First-principles data

r2SCAN ΔSCF predicts that an interstitial germanium atom in silicon-I (charge 0, atom: Si with 4 Si at 2.34 to 2.48 Å and 1 Ge at 2.54 Å, bonded to the defect's own Si) (remark: such values missed their lab check; one k-point can split like atoms by about 0.3 eV; the frozen core may make Si's shifts 10 to 20% too large) has an E_B(Si 2p) − E_B(Si 2p, perfect crystal) of 0.33 eV, an initial-state component of the silicon 2p XPS chemical shift, referenced to the defect-free host of 0.45 eV and a final-state relaxation contribution to the Si 2p BE shift from the perfect-lattice value of -0.12 eV.
PBEsol ΔSCF on HSE06 geometries predicts that a Si atom (bonded to 4 C at 1.78 to 1.93 Å; 1.8 Å from the defect's centre; 1.3 Å into the 4H-SiC from the interface at the C face (000-1) of 4H-SiC) at a C dangling bond (backed by three Si) (charge -1; 0.8 Å into the 4H-SiC from the interface at the C face (000-1) of 4H-SiC) in a stack of SiO2 on 4H-SiC(0001) and (000-1) (model 3) (remark: atoms' shifts narrowly missed their lab check; one small model of the interface; the frozen core made Si's shifts 12% too large in test molecules) has a Si 2p binding energy shift with respect to the average in the interior of defect-free 4H-SiC of -1.10 eV, an initial-state contribution to the Si 2p core-level shift relative to the mean line position inside defect-free 4H-SiC of -1.19 eV and a screening term in ΔE_B(Si 2p), with the mean line inside the defect-free 4H-SiC taken as zero of 0.09 eV.
PBEsol ΔSCF on HSE06 geometries gives a Si atom (bonded to 4 N at 1.69 to 1.81 Å; 2.9 Å from the defect's centre; 3.2 Å into the amorphous Si3N4 from the interface at the N face (000-1) of GaN) at an N vacancy (charge +1; 5.5 Å into the amorphous Si3N4 from the interface at the Ga face (0001) of GaN) in a stack of Si3N4/GaN (polar faces) (remark: atoms' shifts narrowly missed their lab check; one small model of the interface; the frozen core made Si's shifts 12% too large in test molecules) a Si 2p XPS peak shift toward higher binding energy from the average position inside the amorphous Si3N4 before the defect is introduced of 0.84 eV, an initial-state contribution to the Si 2p core-level shift relative to the mean line position inside defect-free amorphous Si3N4 of 0.88 eV and a final-state contribution to the Si 2p core-level shift relative to the mean line inside defect-free amorphous Si3N4 of -0.04 eV.
HSE06 ΔSCF gives a Si atom (bonded to 4 O at 1.61 to 1.63 Å; 4.9 Å from the defect's centre; 5.0 Å into the amorphous SiO2 from the interface) at a Si dangling bond (backed by three O) (charge 0; spin moment 1 μB; 4.3 Å into the amorphous SiO2 from the interface) in a stack of SiO2/strained-Si0.75Ge0.25(110) (in-plane lattice constant of Si) (remark: atoms' shifts narrowly missed their lab check; one small model of the interface; the mean of any spin-split line; the frozen core made Si's shifts 12% too large in test molecules) a defect-induced shift in the Si 2p binding energy of the same atom of 0.00 eV.